Computed values

GGA-PBEsol run on Sc2InAlO6 (No. 187) finished: formation energy = -2.87 eV/atom
SevenNet-l3i5 (machine-learned potential) run on Pt3NiSi4 (No. 26), -1.5% biaxial strain in the (001) plane finished: volume = 14.4 Å³/atom
r2SCAN meta-GGA run on monoclinic Gd2O3 (C2/m), -3.6% biaxial strain in the (001) plane finished: largest spin moment on one atom = 6.751 μB
DFT-LDA run on AgAsBr4 (No. 10), at 1 GPa finished: calculated band gap = 0.71 eV
PET-OMat-S (machine-learned potential) run on RuCo6 (No. 63) finished: formation energy = 0.32 eV/atom
GGA-PBE run on VNb3P4 (Pmm2) finished: volume = 15.4 Å³/atom
GGA-PBE run on Ga2AlP3 (No. 156) finished: calculated band gap = 1.64 eV
PET-OMat-S (machine-learned potential) run on WTiC2 (No. 187) (remark: without LO-TO splitting) finished: highest zone-center phonon = 671 cm-1